Relaxed structures from a DFT study of Sb on P's site at the In core of the 30° Shockley partial in InP (F-43m)

They can include metastable forms and reference structures, such as a clean host or a free molecule. Learned potentials proposed many of the starting structures, and made any amorphous part.

The defect in the perfect supercell (In288P287Sb), relaxed in r2SCAN:
576
Lattice="21.7031 -20.4618 0 21.7031 20.4618 0 0 0 16.707" pbc="T T T"
P 21.707 -17.9 0.001
In 24.118 -17.05 0.001
P 16.88 -14.489 0.001
P 24.114 -14.493 0.001
In 19.292 -13.639 0.001
In 26.525 -13.642 0.001
P 12.056 -11.082 0
P 19.29 -11.082 0
P 26.522 -11.085 0.001
In 14.468 -10.23 0
In 21.702 -10.231 0
In 28.933 -10.233 0.002
P 14.468 -7.673 0
P 21.701 -7.674 0
P 28.934 -7.675 0.001
In 9.646 -6.82 0
In 16.879 -6.821 0
In 24.112 -6.821 0
In 31.348 -6.824 0.005
P 9.647 -4.263 0
P 16.878 -4.264 0
P 24.108 -4.263 -0.001
P 31.294 -4.263 0.028
P 38.639 -4.263 0.029
In 4.829 -3.409 0
In 12.058 -3.411 0
In 19.289 -3.412 0
In 26.518 -3.41 -0.002
P 4.825 -0.852 0
P 12.057 -0.854 0
P 19.291 -0.855 0
P 26.523 -0.852 0
P 33.742 -0.802 0.028
P 41.005 -0.848 0.001
In 0.009 0.004 0.002
In 7.236 -0.001 0
In 14.469 -0.003 0
In 21.701 -0.001 -0.001
In 28.933 0.002 0.003
In 36.174 0.002 0.004
P 7.234 2.556 0
P 14.469 2.554 0
P 21.702 2.557 0
P 28.936 2.56 0
P 36.172 2.562 0.001
In 9.646 3.405 0.001
In 16.881 3.404 0
In 24.113 3.41 -0.001
In 38.583 3.416 0.002
P 9.644 5.962 0.001
P 16.883 5.96 0.001
P 24.114 5.968 -0.001
P 31.347 5.974 -0.001
In 12.057 6.81 0.002
In 19.292 6.818 0
In 26.525 6.822 -0.001
In 33.759 6.823 0
P 12.057 9.366 0.001
P 19.292 9.376 0
P 26.526 9.379 -0.001
In 14.481 10.188 0.02
In 21.703 10.23 -0.001
In 28.936 10.234 0
P 14.487 12.736 0.029
P 21.705 12.788 0
P 28.937 12.791 0
In 24.116 13.642 0
P 24.122 16.199 0.001
In 19.337 17.054 0.02
In 33.666 -3.344 0.153
In 20.498 -17.051 2.088
P 20.496 -14.493 2.089
P 27.732 -14.494 2.089
In 15.674 -13.637 2.089
In 22.908 -13.642 2.089
P 15.673 -11.081 2.089
P 22.906 -11.085 2.089
P 30.142 -11.085 2.088
In 10.851 -10.229 2.088
In 18.085 -10.23 2.089
In 25.316 -10.232 2.089
P 10.851 -7.672 2.088
P 18.084 -7.673 2.088
P 25.315 -7.675 2.089
P 32.552 -7.677 2.091
In 13.262 -6.821 2.088
In 20.495 -6.822 2.088
In 27.726 -6.823 2.089
In 34.962 -6.825 2.088
P 6.032 -4.262 2.089
P 13.262 -4.264 2.088
P 20.493 -4.265 2.088
P 27.699 -4.266 2.098
P 34.967 -4.264 2.137
In 8.443 -3.41 2.088
In 15.673 -3.412 2.088
In 22.903 -3.41 2.087
In 30.1 -3.407 2.11
In 37.38 -3.405 2.088
P 1.212 -0.851 2.09
P 8.441 -0.853 2.089
P 15.674 -0.854 2.088
P 22.906 -0.853 2.088
P 30.135 -0.847 2.094
P 37.38 -0.849 2.091
In 3.622 0.002 2.09
In 10.852 -0.002 2.089
In 18.085 -0.003 2.088
In 25.317 0.001 2.088
In 32.537 0.039 2.11
In 39.794 0.001 2.087
P 3.62 2.559 2.09
P 10.852 2.555 2.089
P 18.087 2.554 2.088
P 25.319 2.558 2.087
P 32.546 2.589 2.098
P 39.789 2.559 2.088
In 6.031 3.411 2.089
In 13.263 3.405 2.089
In 20.497 3.409 2.088
In 27.729 3.413 2.088
In 34.966 3.416 2.089
P 13.264 5.961 2.09
P 20.498 5.967 2.088
P 27.73 5.97 2.087
P 34.965 5.973 2.089
In 8.44 6.819 2.088
In 15.68 6.8 2.095
In 22.909 6.821 2.087
In 30.14 6.826 2.087
P 15.687 9.353 2.105
P 22.909 9.378 2.088
P 30.142 9.382 2.087
In 10.852 10.225 2.087
In 18.09 10.228 2.091
In 25.32 10.232 2.087
P 18.089 12.786 2.089
P 25.321 12.789 2.088
In 20.502 13.638 2.09
In 27.732 13.643 2.088
P 20.525 16.196 2.105
In 22.93 17.053 2.095
P 21.704 -17.904 4.177
In 24.115 -17.051 4.177
P 16.879 -14.493 4.177
P 24.114 -14.494 4.177
In 19.29 -13.641 4.177
In 26.526 -13.641 4.177
P 12.056 -11.08 4.177
P 19.289 -11.084 4.177
P 26.525 -11.084 4.177
In 14.467 -10.229 4.177
In 21.701 -10.232 4.177
In 28.937 -10.231 4.177
P 14.467 -7.673 4.177
P 21.699 -7.675 4.177
P 28.935 -7.673 4.177
In 9.646 -6.82 4.176
In 16.879 -6.821 4.177
In 24.11 -6.822 4.177
In 31.346 -6.818 4.178
P 9.648 -4.263 4.176
P 16.877 -4.264 4.176
P 24.099 -4.264 4.18
P 31.341 -4.26 4.18
P 38.588 -4.263 4.176
In 4.832 -3.409 4.179
In 12.059 -3.411 4.176
In 19.287 -3.412 4.175
In 26.505 -3.408 4.185
In 33.754 -3.406 4.203
P 4.827 -0.852 4.178
P 12.058 -0.854 4.177
P 19.291 -0.856 4.176
P 26.518 -0.85 4.179
P 40.997 -0.853 4.177
P 33.754 -0.846 4.18
In 0.002 0 4.177
In 7.237 0.001 4.177
In 14.469 -0.003 4.177
In 21.7 0 4.176
In 28.928 0.006 4.18
In 36.168 0.002 4.178
P 7.236 2.558 4.177
P 14.47 2.554 4.178
P 21.702 2.557 4.176
P 28.932 2.563 4.178
P 36.17 2.56 4.177
In 9.647 3.41 4.177
In 16.883 3.401 4.179
In 24.112 3.411 4.175
In 31.339 3.429 4.185
In 38.582 3.411 4.177
P 9.647 5.967 4.177
P 16.886 5.957 4.183
P 24.114 5.968 4.175
P 31.344 5.983 4.18
In 12.059 6.818 4.177
In 19.294 6.818 4.178
In 26.525 6.823 4.175
In 33.759 6.825 4.177
P 12.058 9.376 4.177
P 19.296 9.376 4.179
P 26.526 9.38 4.175
In 14.471 10.226 4.178
In 21.706 10.229 4.178
In 28.936 10.235 4.175
P 14.471 12.784 4.176
P 21.707 12.786 4.178
P 28.938 12.792 4.176
In 16.882 13.64 4.176
In 24.118 13.641 4.178
P 24.127 16.198 4.183
In 19.297 17.051 4.178
In 20.497 -17.051 6.265
P 20.497 -14.494 6.265
P 27.732 -14.494 6.265
In 15.673 -13.641 6.265
In 22.908 -13.642 6.265
P 15.672 -11.083 6.265
P 22.907 -11.084 6.265
P 30.143 -11.084 6.265
In 10.851 -10.228 6.265
In 18.084 -10.231 6.265
In 25.319 -10.232 6.265
P 10.851 -7.671 6.265
P 18.083 -7.674 6.265
P 25.317 -7.674 6.265
P 32.554 -7.673 6.265
In 13.263 -6.82 6.265
In 20.494 -6.823 6.265
In 27.728 -6.82 6.265
In 34.968 -6.826 6.265
P 6.037 -4.263 6.265
P 13.263 -4.263 6.265
P 20.486 -4.266 6.265
P 27.721 -4.262 6.265
P 34.973 -4.268 6.264
In 8.447 -3.41 6.265
In 15.674 -3.412 6.265
In 22.893 -3.41 6.265
In 30.132 -3.408 6.265
In 37.383 -3.41 6.265
P 1.208 -0.852 6.265
P 8.443 -0.852 6.265
P 15.675 -0.855 6.265
P 22.903 -0.853 6.265
P 37.377 -0.852 6.265
P 30.137 -0.849 6.265
In 3.619 0.001 6.265
In 10.854 0 6.265
In 18.087 -0.006 6.265
In 25.312 0.004 6.265
In 32.548 0.009 6.264
In 39.789 0 6.265
P 18.09 2.549 6.265
P 3.618 2.558 6.265
P 10.853 2.557 6.265
P 25.315 2.561 6.265
P 32.549 2.567 6.265
P 39.789 2.558 6.265
In 6.029 3.411 6.265
In 13.265 3.408 6.265
In 20.498 3.408 6.265
In 27.725 3.416 6.265
In 34.963 3.413 6.265
P 13.264 5.966 6.265
P 20.5 5.965 6.265
P 27.729 5.973 6.265
P 34.964 5.971 6.265
In 8.441 6.82 6.265
In 15.676 6.816 6.265
In 22.91 6.819 6.265
In 30.137 6.834 6.265
P 15.677 9.374 6.265
P 22.913 9.376 6.265
P 30.14 9.389 6.265
In 10.851 10.23 6.265
In 18.088 10.23 6.265
In 25.322 10.231 6.265
P 18.088 12.788 6.265
P 25.324 12.788 6.265
In 20.5 13.64 6.265
In 27.734 13.642 6.265
P 20.503 16.198 6.265
In 22.914 17.052 6.265
P 31.341 -4.26 8.35
In 26.505 -3.408 8.345
In 33.754 -3.406 8.325
P 33.754 -0.846 8.349
In 28.928 0.006 8.35
In 31.339 3.429 8.345
P 16.886 5.956 8.347
P 24.127 16.198 8.347
P 21.704 -17.904 8.354
In 24.115 -17.051 8.353
P 16.879 -14.494 8.353
P 24.114 -14.494 8.353
In 19.29 -13.642 8.353
In 26.526 -13.641 8.353
P 12.056 -11.08 8.353
P 19.289 -11.084 8.353
P 26.525 -11.084 8.354
In 14.467 -10.229 8.353
In 21.701 -10.232 8.353
In 28.937 -10.231 8.353
P 14.467 -7.673 8.354
P 21.699 -7.675 8.353
P 28.935 -7.673 8.353
In 9.646 -6.82 8.354
In 16.879 -6.821 8.354
In 24.11 -6.822 8.353
In 31.346 -6.818 8.351
P 9.648 -4.263 8.354
P 16.877 -4.264 8.354
P 24.099 -4.264 8.35
P 38.588 -4.263 8.354
In 4.832 -3.409 8.351
In 12.059 -3.411 8.354
In 19.287 -3.412 8.355
P 4.827 -0.852 8.352
P 12.058 -0.854 8.353
P 19.291 -0.856 8.355
P 26.518 -0.85 8.351
P 40.997 -0.853 8.353
In 0.002 0 8.353
In 7.237 0.001 8.353
In 14.469 -0.003 8.353
In 21.7 0 8.354
In 36.168 0.002 8.351
P 7.236 2.558 8.353
P 14.47 2.554 8.353
P 21.702 2.557 8.354
P 28.932 2.563 8.351
P 36.17 2.56 8.353
In 9.647 3.41 8.353
In 16.883 3.401 8.351
In 24.112 3.411 8.355
In 38.582 3.411 8.353
P 9.647 5.967 8.353
P 24.114 5.968 8.354
P 31.344 5.983 8.35
In 12.059 6.818 8.353
In 19.294 6.818 8.352
In 26.524 6.822 8.354
In 33.759 6.825 8.353
P 12.058 9.376 8.353
P 19.296 9.375 8.351
P 26.526 9.38 8.354
In 14.471 10.226 8.352
In 21.706 10.229 8.352
In 28.936 10.235 8.355
P 14.471 12.784 8.354
P 21.707 12.786 8.351
P 28.938 12.792 8.354
In 16.882 13.64 8.353
In 24.118 13.64 8.352
In 19.297 17.051 8.352
In 20.498 -17.051 10.442
P 20.496 -14.493 10.441
P 27.732 -14.494 10.441
In 15.674 -13.638 10.441
In 22.908 -13.642 10.441
P 15.673 -11.081 10.441
P 22.906 -11.085 10.441
P 30.142 -11.085 10.442
In 10.851 -10.229 10.442
In 18.085 -10.23 10.441
In 25.317 -10.233 10.441
P 10.851 -7.672 10.442
P 18.084 -7.673 10.442
P 25.315 -7.675 10.441
P 32.552 -7.677 10.439
In 13.262 -6.821 10.442
In 20.495 -6.822 10.442
In 27.726 -6.823 10.441
In 34.961 -6.825 10.441
P 6.032 -4.262 10.442
P 13.262 -4.264 10.442
P 20.493 -4.265 10.443
P 27.699 -4.266 10.431
P 34.967 -4.264 10.392
In 8.443 -3.41 10.442
In 15.673 -3.412 10.442
In 22.903 -3.41 10.443
In 30.1 -3.407 10.419
In 37.38 -3.405 10.441
P 1.212 -0.851 10.44
P 8.441 -0.853 10.441
P 15.674 -0.854 10.442
P 22.906 -0.853 10.442
P 30.135 -0.848 10.435
P 37.38 -0.849 10.439
In 3.622 0.002 10.441
In 10.852 -0.002 10.441
In 18.085 -0.003 10.442
In 25.317 0 10.442
In 32.537 0.039 10.418
In 39.794 0.001 10.442
P 3.62 2.559 10.441
P 10.852 2.554 10.441
P 18.087 2.553 10.442
P 25.319 2.558 10.442
P 32.546 2.589 10.431
P 39.789 2.559 10.442
In 6.031 3.411 10.441
In 13.263 3.405 10.441
In 20.497 3.409 10.442
In 27.729 3.413 10.442
In 34.966 3.416 10.441
P 13.264 5.961 10.44
P 20.498 5.966 10.442
P 27.73 5.97 10.442
P 34.965 5.973 10.441
In 8.44 6.819 10.442
In 15.68 6.8 10.435
In 22.908 6.821 10.442
In 30.14 6.826 10.443
P 15.687 9.353 10.425
P 22.909 9.378 10.442
P 30.142 9.382 10.443
In 10.852 10.225 10.443
In 18.09 10.228 10.439
In 25.32 10.232 10.442
P 18.089 12.786 10.441
P 25.321 12.789 10.442
In 20.502 13.638 10.439
In 27.732 13.643 10.442
P 20.525 16.196 10.425
In 22.93 17.053 10.435
In 33.666 -3.344 12.376
P 21.707 -17.9 12.529
In 24.118 -17.05 12.529
P 16.88 -14.489 12.529
P 24.114 -14.493 12.53
In 19.292 -13.639 12.53
In 26.525 -13.642 12.529
P 12.056 -11.082 12.53
P 19.29 -11.082 12.53
P 26.522 -11.085 12.529
In 14.468 -10.23 12.53
In 21.702 -10.231 12.53
In 28.933 -10.233 12.528
P 14.468 -7.673 12.53
P 21.701 -7.673 12.53
P 28.934 -7.675 12.529
In 9.646 -6.82 12.53
In 16.879 -6.821 12.53
In 24.112 -6.821 12.53
In 31.348 -6.824 12.525
P 9.647 -4.263 12.53
P 16.878 -4.264 12.53
P 24.108 -4.264 12.531
P 31.294 -4.263 12.501
P 38.639 -4.263 12.5
In 4.828 -3.409 12.53
In 12.057 -3.411 12.53
In 19.289 -3.412 12.53
In 26.518 -3.41 12.531
P 4.825 -0.852 12.53
P 12.057 -0.854 12.53
P 19.291 -0.855 12.53
P 26.523 -0.852 12.53
P 33.742 -0.802 12.501
P 41.005 -0.848 12.529
In 0.009 0.004 12.528
In 7.236 -0.001 12.53
In 14.469 -0.003 12.53
In 21.701 -0.001 12.53
In 28.933 0.002 12.526
In 36.174 0.002 12.525
P 7.234 2.556 12.53
P 14.469 2.554 12.53
P 21.702 2.557 12.53
P 28.935 2.56 12.53
P 36.172 2.561 12.529
In 9.646 3.405 12.529
In 16.881 3.404 12.53
In 24.113 3.41 12.53
In 31.345 3.418 12.531
In 38.583 3.416 12.529
P 9.644 5.962 12.53
P 16.882 5.96 12.529
P 24.114 5.968 12.53
P 31.347 5.974 12.531
In 12.057 6.81 12.528
In 19.292 6.818 12.53
In 26.525 6.822 12.53
In 33.759 6.823 12.53
P 12.057 9.366 12.53
P 19.293 9.376 12.53
P 26.525 9.379 12.53
In 14.481 10.187 12.51
In 21.703 10.23 12.53
In 28.936 10.234 12.53
P 14.488 12.736 12.5
P 21.705 12.788 12.53
P 28.937 12.791 12.53
In 16.885 13.637 12.533
In 24.116 13.642 12.53
P 24.122 16.199 12.529
In 19.337 17.054 12.51
In 20.511 -17.036 14.619
P 20.502 -14.482 14.619
P 27.723 -14.503 14.619
In 15.674 -13.64 14.619
In 22.913 -13.635 14.619
P 15.673 -11.082 14.619
P 22.909 -11.079 14.619
P 30.121 -11.107 14.619
In 10.851 -10.229 14.619
In 18.085 -10.231 14.619
In 25.32 -10.229 14.619
P 10.851 -7.672 14.619
P 18.084 -7.673 14.619
P 25.319 -7.672 14.619
P 32.519 -7.724 14.618
In 34.966 -7.019 14.617
In 13.262 -6.821 14.619
In 20.495 -6.822 14.619
In 27.73 -6.82 14.618
P 6.032 -4.262 14.619
P 13.262 -4.263 14.619
P 20.493 -4.265 14.619
P 27.726 -4.262 14.618
Sb 34.97 -4.265 14.618
In 8.443 -3.41 14.619
In 15.673 -3.412 14.619
In 22.903 -3.411 14.619
In 30.137 -3.404 14.618
In 37.566 -3.344 14.618
P 1.209 -0.852 14.619
P 8.441 -0.853 14.619
P 15.674 -0.855 14.619
P 22.907 -0.853 14.618
P 30.137 -0.849 14.618
P 37.414 -0.802 14.618
In 3.619 -0.001 14.619
In 10.852 -0.002 14.619
In 18.086 -0.004 14.619
In 25.318 0 14.618
In 32.547 0.004 14.618
In 39.821 0.037 14.619
P 3.615 2.556 14.619
P 10.851 2.555 14.619
P 18.087 2.553 14.619
P 25.319 2.558 14.618
P 32.552 2.563 14.618
P 39.803 2.587 14.619
In 6.026 3.404 14.619
In 13.263 3.406 14.619
In 20.497 3.409 14.618
In 27.73 3.412 14.618
In 34.965 3.412 14.618
P 13.263 5.962 14.619
P 20.497 5.967 14.618
P 27.731 5.969 14.618
P 34.965 5.97 14.619
In 8.431 6.802 14.619
In 15.677 6.809 14.618
In 22.908 6.82 14.618
In 30.14 6.826 14.618
P 15.676 9.365 14.619
P 22.909 9.378 14.618
P 30.142 9.383 14.618
In 10.827 10.189 14.619
In 18.085 10.225 14.618
In 25.32 10.232 14.618
P 18.091 12.785 14.618
P 25.321 12.789 14.618
In 20.502 13.643 14.618
In 27.732 13.643 14.619
P 20.51 16.201 14.618
In 22.919 17.052 14.619
In 31.345 3.418 16.705
In 16.885 13.637 16.704
